| Compound | System | Theory | Remark | Minimum log10 ratio of the uptake rate on W(110) to that on SiO2 at 150 °C | Maximum log10 ratio of uptake rates, W(110) over SiO2, at 150 °C (upper bound) |
|---|---|---|---|---|---|
| bare W(110) versus amorphous SiO2 with 4.1 OH per nm² | initial uptake of dichlorobis(cyclopentadienyl)hafnium with no inhibitor, precursor at 10 Pa | transition-state theory on optB88-vdW//r2SCAN+rVV10 (no better than guessing on published processes) | r2SCAN+rVV10 missed its lab check on sticking probabilities; first steps on ideal surfaces, not a film's selectivity; one patch of a glass that a learned potential made; the limits are for a further step that takes 1 s or no time; the reference surface relaxed to a lower form; the slab has a lower form; this approach missed its lab check on selectivity; uptake on SiO2 may be too low; uptake on W(110) may be too high | 0.0 | 1.1 |